Crystal & Space group & System & Method & Remark & Result \\
\hline
OsAl & Pm$\bar{3}$m, no. 221 & Zr solute, rich limits set by the pure elements or spontaneous vacancies, ignoring other compounds & optB86b-vdW on r2SCAN geometries & the same calculation in r2SCAN missed its lab check; this route is in doubt & activation energy for Os-vacancy-mediated diffusion at equilibrium under Os-rich conditions, referenced to the most stable site 5.17 eV; Os-rich equilibrium activation enthalpy of diffusion via V_Al, with its most stable site as the zero of energy 5.86 eV; Al-rich equilibrium activation enthalpy of diffusion via V_Os, with its most stable site as the zero of energy 3.37 eV; activation energy for Al-vacancy-mediated diffusion at equilibrium under Al-rich conditions, referenced to the most stable site 7.00 eV \\
rutile TiO2 & - & (101) film clamped to the lattice of SnO2, space group P1, the ideal rutile cell's axes & r2SCAN+rVV10 & not checked against measurements & cell parameter a 4.749 Å; b-axis lattice constant 4.747 Å; cell parameter along the c axis 2.930 Å; V$_{cell}$/Z 32.97 Å3; maximum absolute deviation of the lattice angles α, β, γ from 90° 3.4 deg \\
amorphous In-Ga-Zn oxide (In:Ga:Zn = 2:3:1) & - & O atom (bonded to 2 In and 2 Ga; to 2 In and 1 Ga without the defect; 2.81 Å from the defect) at an O vacancy with one H 2.5 Å away (charge -1; as H on metal; the missing O was bonded to 2 Ga and 1 Zn; the metals nearest to the vacant site are Ga at 1.4 Å, Zn at 1.6 Å, Ga at 2.9 Å, Ga at 3.4 Å and Zn at 3.4 Å) & LAK on r2SCAN geometries & such values missed their lab check; a learned potential made the glass; metals trap two of the electrons, and in HSE06 such forms are almost never as stable as charge +1 & C_Q (e²qQ/h) of ¹⁷O -2.31 MHz \\
self-trapped holes (a peroxide at charge +2) in amorphous In-Ga oxide (In:Ga = 1:5) & - & on atoms within a few Å of an O site at the top of the valence band, originally bonded to Ga at 1.85 Å, Ga at 1.90 Å, In at 2.23 Å, Fermi level at the conduction band minimum, against the perfect film & DD-PBE0 & a learned potential made the glass; not checked against measurements, and a related check on crystals missed; a single hole may be bound too weakly; one site in one model & energy required to form the defect in charge state +1 3.12 eV \\
the reaction Zn(C2H5)* + WOF4* → Zn(C2H5)F* + WOF3* on W(110) & - & - & RPBE//rev-vdW-DF2 & this method puts whole depositions too far uphill; an adsorbate has partly split & reaction energy relative to isolated adsorbed species, without coadsorbate interactions -0.69 eV \\
β-Si$_{3}$N$_{4}$(0001) terminated with 6.0 NH$_{2}$ and 6.0 NH groups per nm² & - & reaction N-H* + SnMe(NMe2)3 → N-SnMe(NMe2)2* + HNMe2 (first ligand exchange), 1.50 nm² cell & transition-state theory on HSE06-D3(BJ)//r2SCAN+rVV10 with a ωB97M-V cluster correction & r2SCAN+rVV10 missed its lab check on barriers & log10 k for the surface reaction of the adsorbed reactant (k in s⁻¹, 100 °C) 0.7; log10 k for the surface reaction of the adsorbed reactant (k in s⁻¹, 200 °C) 3.0; log10 k for the surface reaction of the adsorbed reactant (k in s⁻¹, 300 °C) 4.6; log10 k for the surface reaction of the adsorbed reactant (k in s⁻¹, 400 °C) 5.6 \\
a-SiOCN (11 at.% H, Si$_{40}$O$_{40}$N$_{18}$C$_{10}$H$_{14}$ supercell) & - & reaction Si-C + CH3OH → Si-OCH3 + H-C of one molecule with one Si-C bond, at one 1.91 Å bond picked for a low transition state, with the attacked Si bonded to 1 O and 3 C, and the leaving C to 4 Si at angles of 106°, 107° and 122° to the bond & rev-vdW-DF2 on r2SCAN+rVV10 geometries & the same calculation in r2SCAN+rVV10 missed its lab check on reaction energies; the glass is a bond-switching model & reaction energy relative to the gas-phase molecule and the pristine glass (negative = exothermic) 0.34 eV \\
the reaction Rh(EtCp)(cod)* → Rh(cyclo[CH2CH2CHCHCH2CHCHCH])(EtCp)* + H* on Rh(211) precovered with 7.3 CO per nm² & - & 1.78 nm² cell, cod: 1,5-cyclooctadiene & harmonic transition-state theory on optB88-vdW//rev-vdW-DF2 & the same calculation in rev-vdW-DF2 missed its lab check on clean surfaces' barriers; the saddle has no imaginary mode on a rigid slab; may be too fast, as any rise to the separated fragments isn't counted & decadic logarithm of the forward rate coefficient in s⁻¹ at 200 °C 2.6; decadic logarithm of the forward rate coefficient in s⁻¹ at 300 °C 4.3; decadic logarithm of the forward rate coefficient in s⁻¹ at 400 °C 5.6; base-10 logarithm of the reaction probability per incident gas molecule at 300 °C, if not blocked by the layer 0.0 \\
ZnSe (F-43m) with Al on 6.25% of the Zn sites (1.4×10²¹ cm⁻³) & - & periodic array of neutral dopants, at the undoped r2SCAN lattice, no spin-orbit coupling & LAK on r2SCAN geometries & not checked against measurements; the sampled k-points may miss some valleys & E$_{F}$ − E$_{CBM}$ 1.201 eV \\
shorted FeCAP made of (001)-oriented Pca21 HfO$_{2}$ and Mo(110) electrodes & - & 8 cation planes thick, bcc Mo strained to fit the film, abrupt single-domain model, polarization counted from cubic fluorite, with 1 O added for each outermost cation at its top interface & TASK on r2SCAN+rVV10 geometries & not checked against measurements & polarisation-induced change in mean electron barrier Δφ$_{n}$ (both interfaces, up state minus down state) -0.50 eV \\
bilayer of H-WSeTe (Te-W-Se from the bottom) on H-WSeTe (Se-W-Te from the bottom) midway between AbA BaB and AbA CbC stacking & - & sites lettered from the bottom, anions in capitals & HSE06-D3(BJ) on r2SCAN+rVV10 geometries & not checked against measurements; sensitive to the layer spacing, which this method didn't relax & energy difference ΔE with respect to the AbA BaB stacking order 78.28 meV per unit cell \\
H loss from SiH$_{2}$Cl$_{2}$* to give SiHCl$_{2}$* and H* on the Si-terminated (111) facet of CoSi$_{2}$ already carrying 9.0 Cl adatoms per nm² & - & 1.12 nm² cell & harmonic transition-state theory on rev-vdW-DF2 & this method missed its lab check on clean surfaces' barriers; the surface itself rearranges; the layer rearranges into a higher form than its reference, and a lower one may exist; may include a further rebuilding of the surface; a lower path may have been missed & decadic logarithm of the forward rate coefficient in s⁻¹ at 200 °C -10.0; decadic logarithm of the forward rate coefficient in s⁻¹ at 300 °C -6.2; decadic logarithm of the forward rate coefficient in s⁻¹ at 400 °C -3.5; lg(k$_{rev}$/s⁻¹) at 300 °C, site-normalised, unit coverages 2.7; base-10 logarithm of the reaction probability per incident gas molecule at 300 °C, if not blocked by the layer -19.9 \\
amorphous indium-gallium oxide (1:2 In:Ga) & - & O atom (neighbours Ga at 1.79 Å (which has 4 O), Ga at 1.91 Å (5 O), In at 2.11 Å (5 O), In at 2.51 Å (6 O); 2.61 Å from the defect) at interstitial H (charge -1; as H on metal; nearest metals Ga at 1.6 Å, In at 2.5 Å, Ga at 2.7 Å, Ga at 2.8 Å and In at 3.5 Å) & r2SCAN ΔSCF & not checked against measurements; a learned potential made the glass; usually not the lowest form at this charge; includes a lasting rearrangement of the glass; without the cell's charged background, about 0.2 eV higher per unit of positive charge & O 1s XPS binding energy shift vs. the mean over O atoms in the defect-free film 0.27 eV \\
ordered Hf$_{0.5}$Zr$_{0.5}$O$_{2}$ & Pc, no. 7 & Sr-for-Hf substitution adjacent to a Ti-for-Hf substitution, polar orthorhombic phase, Hf and Zr in alternate (001) planes, charge -1, spin 1/2, about C1 symmetry, nucleus: Zr with 7 O at 2.02 to 2.40 Å, 2.1 Å from the atom with the most spin & HSE06 hybrid DFT & this charge is never the stable one; the isotropic part is numerically unsure by about 3 MHz; the isotropic part lacks core polarization & ⁹¹Zr principal hyperfine coupling constant of smallest magnitude 13.7 MHz; A(⁹¹Zr) principal value (middle in magnitude) 14.6 MHz; ⁹¹Zr hyperfine interaction tensor eigenvalue of greatest magnitude 16.7 MHz \\
glassy Y$_{2}$O$_{3}$ & - & one triplet O2 molecule, at one cell's bottleneck, in a ring of 4 Y and 4 O atoms, centred 1.74 Å from the nearest atom of the undisturbed glass, closest contact O to O 2.08 Å, at the transition state & r2SCAN+rVV10 & a learned potential made the glass; the search can miss sites where the gas takes an electron or reacts; for the intact gas, which may also react with the glass; the gas is partly an ion, which semilocal DFT favours; some of the gas's spin passes to the glass; the barrier is only a lower bound for its path & net Bader charge on the molecule -0.76 e; proportion of the isolated molecule's spin that remains localised on it 0.57; intramolecular bond distance 1.349 Å; largest shift in position of a host atom 0.45 Å; deformation energy of the glass 0.97 eV \\
wurtzite AlN & P6$_{3}$mc, no. 186 & Sr-for-Al substitution, net spin 3 μB at charge +2 and 2 μB at charge +1, in a metastable form at charge +1 & r2SCAN meta-GGA & the spin is unsure; one charge would lose its carrier to a band; such values missed their lab check & reorganization energy in charge state +2, from the optimized geometry of charge state +1 0.44 eV; S (q = +2, from the q = +1 geometry) 9.7; 1D effective phonon energy ħΩ, charge +2, +2/+1 CCD 31 meV; reorganization energy in charge state +1, from the optimized geometry of charge state +2 0.40 eV; S (q = +1, from the q = +2 geometry) 8.1; 1D effective phonon energy ħΩ, charge +1, +2/+1 CCD 32 meV \\
α-cristobalite SiO2(101) with 4.9 single silanols per nm² & - & reaction O-Ti(C5H5)(NMe2)2* + H2O → O-Ti(C5H5)(NMe2)(OH)* + HNMe2 (co-reactant's ligand exchange; following O-H* + TiCp(NMe2)3 → O-Ti(C5H5)(NMe2)2* + HNMe2; the grafted Ti is bonded to one O of the surface), 1.63 nm² cell & transition-state theory on HSE06-D3(BJ)//r2SCAN+rVV10 & r2SCAN+rVV10 missed its lab check on barriers; a higher saddle may lie on the way; a lower path may exist & log10 of the reaction rate per free site (s⁻¹) from the gas phase at 1 Torr and 100 °C -1.3; log10 of the reaction rate per free site (s⁻¹) from the gas phase at 1 Torr and 200 °C -0.6; log10 of the reaction rate per free site (s⁻¹) from the gas phase at 1 Torr and 300 °C -0.2; log10 of the reaction rate per free site (s⁻¹) from the gas phase at 1 Torr and 400 °C 0.2; log10 k for the surface reaction of the adsorbed reactant (k in s⁻¹, 100 °C) 0.5; log10 k for the surface reaction of the adsorbed reactant (k in s⁻¹, 200 °C) 3.1 \\
Al(CH3CH(CH2)CH3)2(iPr-amd) adsorbed on Al/Cu-terminated θ-CuAl2(101) & - & iPr-amd: N,N'-diisopropylacetamidinate & rev-vdW-DF2 & - & vibrational zero-point energy change accompanying adsorption 0.02 eV; sum of net atomic Bader charges over the adsorbate -0.46 e; ΔΦ upon adsorption (1 adsorbate per 1.88 nm²) -0.79 eV; highest harmonic wavenumber of the adsorbate 3095 cm^-1 \\
product complex of the gas-phase protolysis TaH3Cp2 + PH3 → TaH3(PH2)Cp + CpH & - & singlet & PBE0-D3(BJ)//ωB97X-D3(BJ) & not checked against measurements & enthalpy relative to the separated reactants at 298 K 149.5 kJ/mol \\
SiO$_{2}$/GaN stack with interfaces on the polar GaN faces & - & added O atom (bonded to 4 Ga at 2.00 to 2.09 Å; 1.3 Å into the GaN from the interface at the Ga face (0001) of GaN) at an N vacancy with added O (charge +1; 1.3 Å into the GaN from the interface at the Ga face (0001) of GaN) in a stack & HSE06 hybrid DFT & one small model of the interface & ground-state O partial charge from intrinsic atomic orbitals -0.71 e \\
amorphous indium-zinc oxide (1:5 In:Zn) & - & Zn atom (with a share of the trapped electrons; neighbours O at 1.94, 1.95 and 2.07 Å; nearest metal Zn at 2.42 Å; 4.34 Å from the defect) at interstitial H (charge -1; as a hydroxyl; nearest metals Zn at 2.4 Å, Zn at 2.4 Å, In at 2.6 Å, Zn at 2.7 Å and In at 2.9 Å) & HSE06 ΔSCF on r2SCAN geometries & not checked against measurements; a learned potential made the glass; it may ionize in a larger cell; metals trap two of the electrons, and in HSE06 such forms are almost never as stable as charge +1; without the cell's charged background, about 0.2 eV higher per unit of positive charge & Zn 2p XPS binding energy shift vs. the mean over Zn atoms in the defect-free film -0.01 eV \\
amorphous In-Ga-Zn oxide (In:Ga:Zn = 5:1:6) & - & Zn atom (neighbours O at 1.92, 1.94 and 1.97 Å; H at 1.86 Å; nearest metal Zn at 2.95 Å; 1.86 Å from the defect) at an O vacancy holding one H (charge 0; as H on metal; the missing O was bonded to 2 In and 2 Zn; nearest metals In at 1.6 Å, In at 2.1 Å, Zn at 2.3 Å, Zn at 3.1 Å and Zn at 3.5 Å) & HSE06 on r2SCAN geometries & a learned potential made the glass; it may ionize in a larger cell; this form is never the stable one in HSE06 & s-projected atomic spin population (PAW sphere) 0.006 electrons; p component of the local spin magnetization in the PAW sphere 0.011 electrons; local d spin magnetization in the PAW sphere 0.004 electrons \\
oxidative addition MoCl$_{4}$(g) + Cl$_{2}$(g) → MoCl$_{6}$(g) & - & - & r2SCAN-D4//ωB97X-D3(BJ) & the same calculation in ωB97M-V missed its lab check on transition metals' reaction enthalpies & molar reaction enthalpy Δ$_{r}$H at T = 298 K -128.3 kJ/mol \\
reaction of GeHI$_{3}$ with HI to form GeI$_{4}$ and H$_{2}$ in the gas phase & - & - & transition-state theory with Eckart tunneling on PW6B95-D3(BJ)//ωB97X-D3(BJ) & the same calculation in ωB97M-V missed its lab check on rates & log₁₀ of the second-order rate constant (cm³ molecule⁻¹ s⁻¹) in the infinite-pressure limit at 100 °C -35.8; log₁₀ of the second-order rate constant (cm³ molecule⁻¹ s⁻¹) in the infinite-pressure limit at 200 °C -31.1; log₁₀ of the second-order rate constant (cm³ molecule⁻¹ s⁻¹) in the infinite-pressure limit at 300 °C -28.0; log₁₀ of the second-order rate constant (cm³ molecule⁻¹ s⁻¹) in the infinite-pressure limit at 400 °C -25.8 \\